Simulation summary

[r2SCAN] Nb2F9 (P1): calculated direct gap E_g^dir = 1.17 eV
[r²SCAN+rVV10] orthorhombic V2MgTe2Se (Ama2, orthorhombic): calculated direct gap E_g^dir = 1.49 eV
[PBE0] tetragonal LiBF4 (I4_1/amd, tetragonal): calculated direct gap E_g^dir = 12.06 eV, theoretical density = 2.57 g/cm^3, signed distance to the hull of all other phases (positive above) = 64 meV per atom; vs observed: LiBF4 (P3121): density 1.967 g/cm³
[HSEsol] InAl5Se8 (C2): calculated direct gap E_g^dir = 3.03 eV, theoretical density = 4.15 g/cm^3, signed distance to the hull of all other phases (positive above) = 46 meV per atom